Computed values

HSE06 on r²SCAN geometries gives the F-43m SiGe host with antimony incorporated at 1.56% of the silicon lattice positions (3.7×10²⁰ cm⁻³) (ordered alloy, neutral dopants in a periodic supercell, undoped r2SCAN lattice parameters, without SOC) (remark: not checked against measurements) a relative band velocity at EF (doped/undoped, with the dopant-array band-folding correction) of 1, a spectral weight retained by the unfolded band at EF of 97 %, a Sb character of the band at the Fermi surface of 3.4 % and a projected weight of the undoped band on the atom to be replaced, at the Fermi surface of 0.7 %. TASK on r²SCAN geometries gives InAs (space group F-43m) doped with Sn to 1.1×10²¹ cm⁻³ (6.25% substitution of In) (periodic doping, neutral charge state, lattice vectors held at pristine r2SCAN+rVV10 values, SOC off) (remark: not checked against measurements; the mass is rough, as the band is strongly mixed) a relative band velocity at EF (doped/undoped, with the dopant-array band-folding correction) of 0.96. LAK on r²SCAN geometries gives SnO2 (P42/mnm) with Mo on 2.08% of the Sn sites (5.7×10²⁰ cm⁻³) (periodic array of neutral dopants, at the undoped r2SCAN lattice, no spin-orbit coupling) (remark: not checked against measurements) a conduction-band velocity normalised to the undoped value, after correction for supercell folding, at the energy to which one electron per dopant would fill the band of 0.98, a Bloch spectral weight of the unfolded CB where EF would lie if each dopant donated one electron of 98 %, a molybdenum admixture in the conduction band at the level reached if each dopant gave one electron of 0.3 % and a pre-doping CB weight on the replaced atom at EF for 1 e⁻ per dopant of 1.2 %. LAK on r²SCAN geometries gives 4H-SiC (P63mc) with As on 2.08% of the C sites (1.0×10²¹ cm⁻³) (periodic array of neutral dopants, site beside 4 Si (hexagonal), at the undoped r2SCAN lattice, site symmetry 3m, no spin-orbit coupling) (remark: not checked against measurements; another form is close in energy, and other methods may prefer it) a relative band velocity at EF (doped/undoped, with the dopant-array band-folding correction) of 0.97, a spectral weight retained by the unfolded band at EF of 95 %, an As character of the band at the Fermi surface of 2.4 % and a projected weight of the undoped band on the atom to be replaced, at the Fermi surface of 0.4 %. LAK on r²SCAN geometries gives InP (space group F-43m) doped with Si to 1.2×10²¹ cm⁻³ (6.25% substitution of In) (periodic doping, neutral charge state, lattice vectors held at pristine r2SCAN+rVV10 values, SOC off) (remark: not checked against measurements; the mass is rough, as the band is strongly mixed) a relative band velocity at EF (doped/undoped, with the dopant-array band-folding correction) of 0.96. DFT (r2SCAN) gives InAs (F-43m) with Si on 3.7% of the In sites (6.6×10²⁰ cm⁻³) (periodic array of neutral dopants, at the undoped r2SCAN+rVV10 lattice, no spin-orbit coupling) (remark: not checked against measurements; the band is ill-defined at some k-points) a relative band velocity at EF (doped/undoped, with the dopant-array band-folding correction) of 0.92, a spectral weight retained by the unfolded band at EF of 81 %, a Si character of the band at the Fermi surface of 3.2 % and a projected weight of the undoped band on the atom to be replaced, at the Fermi surface of 2.5 %. HSE06 on r²SCAN geometries predicts that the P63mc phase of ZnO incorporating 1.2×10²¹ B atoms per cm³ in place of 2.78% of its Zn atoms (regularly spaced neutral dopants, constrained to the pristine r2SCAN cell, no SO coupling) (remark: not checked against measurements) has a relative band velocity at EF (doped/undoped, with the dopant-array band-folding correction) of 1, a spectral weight retained by the unfolded band at EF of 94 %, a B character of the band at the Fermi surface of 0.6 % and a projected weight of the undoped band on the atom to be replaced, at the Fermi surface of 1.3 %. LAK on r²SCAN geometries gives 4H-SiC (P63mc) with Sn on 2.78% of the C sites (1.3×10²¹ cm⁻³) (periodic array of neutral dopants, site beside 4 Si (hexagonal), at the undoped r2SCAN lattice, site symmetry 3m, no spin-orbit coupling) (remark: not checked against measurements; another form is close in energy, and other methods may prefer it) a conduction-band velocity normalised to the undoped value, after correction for supercell folding, at the energy to which one electron per dopant would fill the band of 0.98, a Bloch spectral weight of the unfolded CB where EF would lie if each dopant donated one electron of 76 %, a tin admixture in the conduction band at the level reached if each dopant gave one electron of 4.9 % and a pre-doping CB weight on the replaced atom at EF for 1 e⁻ per dopant of 0.7 %.